{"formula": "C on Si's site near the interface of nitrided SiO2 on the polar faces of 4H-SiC", "case": "1.1 Å into the 4H-SiC from interface 2, the C face, (000-1), of 4H-SiC against nitrided SiO2, at a site bonded to 2 C + 2 N", "xc": "hybrid DFT (HSE06)", "remark": "one site in one model", "net spin magnetic moment in charge state -1 [Bohr magnetons]": 1, "shortest bond length of the C atom, to C, charge state -1 [angstrom]": 1.420, "atomic charge of C in the intrinsic atomic orbital basis, charge state -1 [e]": 0.26, "maximum Hirshfeld spin moment on a single atom (C), charge state -1 [Bohr magnetons]": 0.55}
{"formula": "an O vacancy with added NH near the interface of Al2O3 on cation-terminated In0.5Ga0.5As(001)", "case": "0.1 Å into the In0.5Ga0.5As from interface 1, the upper cation-terminated (001) face of In0.5Ga0.5As against Al2O3", "xc": "hybrid DFT (HSE06)", "remark": "one site in one model", "net spin magnetic moment in charge state 0 [Bohr magnetons]": 0.00}
{"formula": "missing O atom with N added, near the boundary of amorphous SiO2 on amorphous InGaZnO4", "case": "a-SiO2 side of interface 1, d = 5.6 Å", "xc": "hybrid DFT (HSE06)", "remark": "one site in one model", "net spin magnetic moment in charge state +1 [Bohr magnetons]": 0.00, "minimum bond length at the N atom (N–O bond), charge state +1 [angstrom]": 1.550, "atomic charge of N in the intrinsic atomic orbital basis, charge state +1 [e]": -0.65}